At the PET-OMAD-S (machine-learned potential) level, Ag2CdSiSeTe3 (space group Aem2) (Cm chemical order, 42% hetero-pairs) shows a shear modulus (Hill average) of 14.56 GPa, a Young's modulus (Hill average) of 39.60 GPa, a highest zone-centre vibration of the computed cell of 368.5 cm⁻¹, an energy relative to the Cm order with 50% unlike pairs of 0.780 meV/atom, a Poisson's ratio (Hill average) of 0.360 and a longitudinal speed of sound in a polycrystal of 3.381 km/s.
At the PET-OMat-S (machine-learned potential) level, Sc5Ag4Sn (space group P4/mmm) (on the lattice of Sc5Ag4Al) shows a shear modulus (Hill average) of 22.79 GPa, a Young's modulus (Hill average) of 62.90 GPa, an elastic constant C11 of 96.29 GPa, an elastic constant C12 of 82.79 GPa, an elastic constant C13 of 82.40 GPa and an elastic constant C33 of 100.3 GPa.
At the MACE-MPA-0 (machine-learned potential) level, GaMnIr2 (space group P4/mmm) shows a shear modulus (Hill average) of 70.49 GPa, a Young's modulus (Hill average) of 192.7 GPa, an elastic constant C11 of 377.6 GPa, an elastic constant C12 of 121.9 GPa, an elastic constant C13 of 226.3 GPa and an elastic constant C33 of 263.6 GPa.
At the GFN1-xTB (tight binding) level, Al8P7As (space group Fmm2) shows a shear modulus (Hill average) of 36.78 GPa, a Young's modulus (Hill average) of 93.75 GPa, a Poisson's ratio (Hill average) of 0.274, a Vickers hardness (empirical estimate) of 5.554 GPa, a longitudinal speed of sound in a polycrystal of 6.941 km/s and a transverse speed of sound in a polycrystal of 3.870 km/s.